[RPBE at r2SCAN's lattice] cubic Y2O3 (Ia-3), F on O's site next to N on O's site, charge 0, C1 symmetry: mean separation of the defect's nitrogen atom from 4 neighbouring yttrium atoms = 2.240 angstrom, mean separation of the defect's fluorine atom from 2 neighbouring yttrium atoms = 2.342 angstrom